DFT results

## Mo4Ag (space group I4/m)
HSE06 results
formation energy: 0.45 eV/atom

## SnS2O8 (space group C2/m), under 3 GPa pressure
evGW0@r²SCAN results
calculated smallest direct gap: 6.303 eV

## Mg3CdPbO6 (space group R3m)
PET-OMat-S (machine-learned potential) results
lowest optical phonon at the zone centre (negative if imaginary): 44.61 cm⁻¹

## BeAs2 (space group C2/c), under biaxial strain of +1.6% in the (001) plane, other dimensions fixed
MACE-MPA-0 (machine-learned potential) results
energy relative to the unstrained cell: 5.126 meV/atom
mean in-plane stress, positive in tension: 2.542 GPa